Calculated properties

Q: What does r2SCAN+rVV10 give for a single Zn adatom at an A step (with a square microfacet) of Ir(111)?
A: The nearest-neighbour distance to Ir at the foot of the step is 2.56 Å, the adatom Bader charge at the step's foot is 0.50 e and the Hirshfeld local magnetic moment magnitude at the bottom of the step is 0.00 μB.

Q: What does harmonic transition-state theory on RPBE//rev-vdW-DF2 give for the reaction Si3H8* → SiH3SiH2SiH2* + H* on Ni/Si-terminated NiSi(111) precovered with 1.9 dmap per nm² (1.54 nm² cell, dmap: 1-dimethylamino-2-propoxide) (remark: an adsorbed state may be short-lived; it may split as it lands; the layer has a lower arrangement that the search missed; getting through the layer probably has a higher barrier; no saddle, as the path falls straight to the products; the reactant is unbound in this method, so this means little)?
A: The log₁₀ of the forward rate constant k_f (s⁻¹) at 200 °C is 8.5, the log₁₀ of the forward rate constant k_f (s⁻¹) at 300 °C is 9.0 and the log₁₀ of the forward rate constant k_f (s⁻¹) at 400 °C is 9.4.